Calculated properties

According to DFT-HSE06, cubic copper carbide Cu₂C (#225) has a theoretical electronic band gap of 0.00 eV.

As measured, InS (β, orthorhombic, Pnnm) has a band gap of 2.07 eV (indirect). At the r2SCAN+D4 level, InS (R-3m) shows a theoretical electronic band gap of 1.21 eV.

According to DD-r2SCANH, rhombohedral Ga₄Al₃PAs₆ (#160) ([0001] axis strained uniaxially by +1.5%) has a theoretical electronic band gap of 1.80 eV.

According to DFT (LDA), monoclinic MgB₂SeS₃ (#8) (biaxially strained by +1.5% in the (100) plane) has a theoretical electronic band gap of 1.64 eV.

According to rev-vdW-DF2, Pt6GaSb (Fm-3m) has a theoretical electronic band gap of 0.00 eV.

According to DFT-HSE06, cubic perovskite BaMoO₃ (#221) (biaxially strained by +1.2% in the (001) plane) has a theoretical electronic band gap of 0.00 eV.

At the DFT (LDA) level, cubic Au-Ag compound AuAg (#227) shows a theoretical electronic band gap of 0.00 eV.

According to RS-DDH, double perovskite Ba₂LuTaO₆ has a theoretical electronic band gap of 5.68 eV.

At the LDA (VWN) level, orthorhombic Ti-Sn compound TiSn₂ (#70) shows a theoretical electronic band gap of 0.00 eV.

According to PBEsol+DMFT, orthorhombic calcium palladium oxide Ca₂PdO₄ (#65) has a theoretical electronic band gap of 2.00 eV.

At the SOGGA level, tetragonal ordered Al₀.₅In₀.₅Se (#123) shows a theoretical electronic band gap of 0.00 eV.

According to DFT-HSE06, rhombohedral cesium thallium oxide CsTlO₂ (#166) (biaxially strained by -1.5% in the (0001) plane) has a theoretical electronic band gap of 2.25 eV.

According to DFT-PBEsol, tetragonal Y-Mo-Al compound YMo₂Al₄ (#139) has a theoretical electronic band gap of 0.00 eV.

According to DFT-r2SCAN, orthorhombic Ag-Sc-Zr compound AgScZr₂ (#25) (in the MgScZr₂ lattice) has a theoretical electronic band gap of 0.00 eV.

At the DFT-HSE06 level, monoclinic Ta-Os-Rh compound TaOsRh₂ (#12) shows a theoretical electronic band gap of 0.00 eV.

At the HISS level, tetragonal Ta-Tl compound Ta₃Tl (#123) shows a theoretical electronic band gap of 0.00 eV.